According to a dielectric-dependent hybrid + SOC, Ba0.5Ca0.5Sn0.75Ti0.25O3/Ba0.5Sr0.5Hf0.5Ge0.5O3 on Ba0.5Ca0.5Sn0.75Ti0.25O3(001) has a hole barrier from the first layer into the second of -0.125 eV, a computed first layer's gap of 4.977 eV and a computed second layer's gap of 6.703 eV. At the HSE06 + SOC level, GaAs/Hg0.5Zn0.5S on GaAs(110) shows a hole barrier from the first layer into the second of 1.021 eV, a computed first layer's gap of 1.304 eV and a computed second layer's gap of 1.574 eV. At the a dielectric-dependent hybrid + SOC level, SrSnO3/KTa0.5Nb0.5O3 on SrSnO3(001) shows a hole barrier from the first layer into the second of -0.642 eV, a computed first layer's gap of 4.281 eV and a computed second layer's gap of 3.181 eV. According to HSE06 + SOC, Al0.125Ga0.875N/Al0.3125Ga0.6875N on AlN(0001) (remark: this method failed a lab check: barrier for holes) has a hole barrier from the first layer into the second of 0.151 eV. According to HSE06 + SOC, AlN/In0.0625Al0.6875Ga0.25N on AlN(10−10) (remark: this method failed a lab check: barrier for holes) has a hole barrier from the first layer into the second of -0.469 eV. At the HSE06 + SOC level, Si0.09375Ge0.90625/Al0.875Ga0.125As0.8125P0.1875 on Ge(110) shows a hole barrier from the first layer into the second of 1.200 eV, a computed first layer's gap of 0.749 eV and a computed second layer's gap of 1.978 eV. At the HSE06 + SOC level, In0.1875Ga0.8125P0.625Sb0.375/Ge on GaAs(110) shows a hole barrier from the first layer into the second of -0.241 eV, a computed first layer's gap of 1.093 eV and a computed second layer's gap of 0.711 eV. At the HSE06 + SOC level, ZnTe/In0.875Al0.125As on ZnTe(110) shows a hole barrier from the first layer into the second of -0.090 eV, a computed first layer's gap of 1.989 eV and a computed second layer's gap of 0.455 eV. According to HSE06 + SOC, AlN/Al0.25Ga0.75N on AlN(0001) (remark: this method failed a lab check: barrier for holes) has a hole barrier from the first layer into the second of -0.637 eV. According to a dielectric-dependent hybrid + SOC, NaTaO3/YScO3 on AgTaO3(001) has a hole barrier from the first layer into the second of -0.262 eV, a computed first layer's gap of 4.349 eV and a computed second layer's gap of 6.766 eV. According to a dielectric-dependent hybrid + SOC, YScO3/LaAl0.25Sc0.75O3 on PbTiO3(001) has a hole barrier from the first layer into the second of -0.073 eV, a computed first layer's gap of 6.743 eV and a computed second layer's gap of 6.293 eV. At the HSE06 + SOC level, In0.125Ga0.875N/In0.25Al0.75N on GaN(10−10) (remark: this method failed a lab check: barrier for holes) shows a hole barrier from the first layer into the second of 0.417 eV.